Simulation summary

DFT (PBEsol) run on Y2AlSi3 [Imm2] finished: enthalpy of formation = -0.64 eV atom⁻¹
optB86b-vdW run on KNbBr2Cl6 [P-1], no spin finished: enthalpy of formation = -1.32 eV atom⁻¹
r2SCAN+rVV10 run on K3Cu3Bi2 [R-3m] finished: enthalpy of formation = -0.15 eV atom⁻¹
DFT (PBEsol) run on Ba2Ca2Rh3H12 [Fmmm] finished: enthalpy of formation = -0.59 eV atom⁻¹
r2SCAN+rVV10 run on Cs2AgBr4 [I4/mmm] finished: enthalpy of formation = -1.35 eV atom⁻¹
hybrid DFT (HSE06) run on RbAc2GaSb2O10 [P4/mmm] finished: enthalpy of formation = -2.19 eV atom⁻¹
DFT (PBEsol) run on Ti3NbSb2 [P-4m2] finished: enthalpy of formation = -0.47 eV atom⁻¹
r2SCAN+rVV10 run on TeO2 [Pna2_1] finished: enthalpy of formation = -1.11 eV atom⁻¹ [experiment: TeO2 (P41212): formation enthalpy = -77.3 kcal/mol (298 K)]